Calculated properties

## CdHg4Se5 [I-4]
HISS+SOC results
volume: 28.5 Å³ per atom

## TiNbCo10 [C2/m]
r2SCAN+rVV10 results
remark: doubtful: it includes the strain energy of another functional's geometry
formation energy: -0.06 eV per atom

## Zr2VAl3 [R-3m], under uniaxial strain of +2.4% in the [0001] direction, other dimensions fixed
HSE12s results
computed band gap: 0.00 eV

## SrAsH [R3m]
PBEsol+D3 results
remark: without LO-TO splitting
highest zone-center phonon: 1833 cm⁻¹